DFT results

Compound, Symmetry, Functional, Result
Nb3Mn3C, "I4_1md, #109", DFT (r2SCAN), average Bader volume of Nb 15.0 Å³; average Bader volume of Mn 14.5 Å³; average Bader volume of C 11.5 Å³
CaScTiPt2, "I-4m2, #119", DFT (r2SCAN), average Bader volume of Ca 14.7 Å³; average Bader volume of Sc 11.3 Å³; average Bader volume of Ti 12.4 Å³; average Bader volume of Pt 33.9 Å³
maricite NaMnPO4, Pnma, r²SCAN+U, average Bader volume of Na 8.0 Å³; average Bader volume of Mn 10.5 Å³; average Bader volume of P 2.8 Å³; average Bader volume of O 14.7 Å³
C19H15ClN2O, "P-1, #2", r²SCAN+rVV10, average Bader volume of C 10.3 Å³; average Bader volume of H 6.4 Å³; average Bader volume of O 13.7 Å³; average Bader volume of N 12.6 Å³; average Bader volume of Cl 30.8 Å³
ordered Zr0.25Ti0.75Ru, "Pmmm, #47", DFT (r2SCAN), average Bader volume of Zr 12.2 Å³; average Bader volume of Ti 9.4 Å³; average Bader volume of Ru 20.2 Å³
Ba8RhAgAu2, "P2/m, #10", DFT (r2SCAN), average Bader volume of Ba 44.4 Å³; average Bader volume of Rh 48.5 Å³; average Bader volume of Ag 56.4 Å³; average Bader volume of Au 55.5 Å³
Rb2TiBr5Cl, "I4mm, #107", r²SCAN+rVV10, average Bader volume of Rb 27.8 Å³; average Bader volume of Ti 8.9 Å³; average Bader volume of Br 35.7 Å³; average Bader volume of Cl 31.5 Å³
Rb2BiNpO6, "Fm-3m, #225", DFT (r2SCAN), average Bader volume of Rb 22.9 Å³; average Bader volume of Bi 17.3 Å³; average Bader volume of Np 13.1 Å³; average Bader volume of O 15.0 Å³
Sc2VFe3, "P6_3/mmc, #194", DFT (r2SCAN), average Bader volume of Sc 11.4 Å³; average Bader volume of V 14.8 Å³; average Bader volume of Fe 18.0 Å³
HfNbRh6, P4/mmm, DFT (r2SCAN), average Bader volume of Hf 11.6 Å³; average Bader volume of Nb 11.9 Å³; average Bader volume of Rh 15.7 Å³
C17H13BrClNO, "P-1, #2", r²SCAN+rVV10, average Bader volume of C 10.1 Å³; average Bader volume of H 5.5 Å³; average Bader volume of O 15.5 Å³; average Bader volume of N 13.6 Å³; average Bader volume of Br 36.1 Å³; average Bader volume of Cl 30.7 Å³
NaCa3RhO6, "R-3c, #167", DFT (r2SCAN), average Bader volume of Na 7.5 Å³; average Bader volume of Ca 11.6 Å³; average Bader volume of Rh 9.8 Å³; average Bader volume of O 13.8 Å³
Zr3Ir2Zn, "Pmma, #51", DFT (r2SCAN), average Bader volume of Zr 13.8 Å³; average Bader volume of Ir 24.3 Å³; average Bader volume of Zn 18.3 Å³
Bi3TiSbO9, "P2_1, #4", DFT (r2SCAN), average Bader volume of Bi 17.9 Å³; average Bader volume of Ti 7.3 Å³; average Bader volume of Sb 9.1 Å³; average Bader volume of O 13.0 Å³
EuCuSeF, "P4/nmm, #129", DFT (r2SCAN), average Bader volume of Eu 18.3 Å³; average Bader volume of Cu 13.4 Å³; average Bader volume of Se 26.1 Å³; average Bader volume of F 13.0 Å³
CsTi2Cl7, P21/m, r²SCAN+U+rVV10, average Bader volume of Cs 36.8 Å³; average Bader volume of Ti 9.5 Å³; average Bader volume of Cl 29.8 Å³